DFT results

r2SCAN+rVV10 gives the (010) surface of Ba3SiO in Pnma (ending in half a plane of Ba over O) a workfunction of 1.90 eV. DFT-r2SCAN gives La5Sn3 (0001) in P6_3/mcm, No. 193 (terminated by a half layer of La, with La3Sn3 beneath) a workfunction of 2.60 eV.